tetragonal BaSrMn2O5 [No. 123] was studied in r²SCAN with spin–orbit coupling, where its orbital contribution to the Mn magnetic moment with spins oriented along the c axis equals -0.022 μ_B and its orbital contribution to the Mn magnetic moment with spins oriented along the a axis equals -0.001 μ_B. tetragonal ScFeNiGe2 [No. 119] was studied in r²SCAN with spin–orbit coupling, where its orbital contribution to the Fe magnetic moment with spins oriented along the c axis equals 0.047 μ_B and its Fe orbital moment for magnetization along [110] equals 0.067 μ_B.